Formula	Symmetry	Case	Functional	Remark	Result
the gas-phase ion-pair formation e⁻ + PhEt → C8H9⁺ (SMILES C[CH]c1ccccc1) + H⁻ + e⁻	-	parent molecule: ethylbenzene	r2SCAN-D4//ωB97X-D3(BJ)	not checked against measurements	0 K thermochemical threshold energy 9.60 eV
TiSi₂	Cmcm	C interstitial	RPBE	not checked against measurements	E_f − E_f,min for C sites, Ti-rich limit bounded by zero native defect formation energy 0.84 eV; E_f − E_f,min for C sites, Si-rich limit bounded by zero native defect formation energy 0.44 eV; ΔEf relative to the most stable C site (midpoint chemical potentials) 0.29 eV
single Ni atom on suspended single-layer GaS with one V_S in the top face	-	-	HSE06+rVV10 on r2SCAN+rVV10 geometries	not checked against measurements	penetration barrier through the sheet from the most stable site 2.86 eV
amorphous Al₂O₃ with 7.2 F/nm²	-	reaction Al(PMe3)* + 3 F* → Al vacancy + AlF3(PMe3)(g) at a top Al atom (originally bonded to 2 O and 2 F), cell area 1.11 nm²	ωB97M-V//r2SCAN+rVV10	not checked against measurements; one patch of a glass that a learned potential made; the surface is metastable, as it has a lower form	E_des of the etch product 3.22 eV
MoSi2	I4/mmm	randomly placed interstitial N atoms, 3.2 per 100 lattice sites	LDA on PBEsol geometries	-	density of states at the Fermi level 0.12 states/(eV atom)
the reaction SiF2I2* → SiF2I* + I* on Si-terminated CoSi2(111)	-	-	r2SCAN+rVV10//rev-vdW-DF2	not checked against measurements	surface reaction energy ΔE, each adsorbate in its own cell -1.60 eV
hydroxylated monoclinic ZrO2(-111), with 4.5 bridging OH per nm²	-	reaction [C4H9O]* + Ru(tmm)(CO)3 → [C4H9O]Ru(tmm)(CO)2* + CO (Ru(tmm)(CO)3 = tricarbonyl(trimethylenemethane)ruthenium) at a full inhibitor layer of butanal (bound by butanal + H* → C4H9O*; 3.0 per nm²), 1.33 nm² cell	rev-vdW-DF2//r2SCAN+rVV10	not checked against measurements; an unconfirmed saddle	TS energy relative to separated reactants 1.73 eV; activation barrier relative to the adsorbed state 2.21 eV
monoclinic HfO2	P21/c	interstitial Mn	r2SCAN with HSE06 band edges	a lower state may be missing	lowest stable charge state -2 e